DFT results

crystal; space group; functional; maximum polar LO phonon wavenumber [cm⁻¹]
FeC4O4·2H2O; R-3, rhombohedral; r2SCAN+U+rVV10 and HSE06; 3419
UTiNb2O10; Fddd; r2SCAN meta-GGA; 1014
Bi2S3; R-3m; r2SCAN and r2SCAN+rVV10; 264
SeS (selenium monosulfide); C2, monoclinic; r2SCAN and r2SCAN+rVV10; 421
Ba3SbBO3; P63/mmc, hexagonal; r2SCAN and r2SCAN+rVV10; 1230
In2SiTe6; C2/c, monoclinic; r2SCAN and r2SCAN+rVV10; 375
Pb2O3 (lead sesquioxide); R-3, rhombohedral; r2SCAN meta-GGA; 541
MgNi4CoO8; P-1, triclinic; r2SCAN+U and HSE06; 683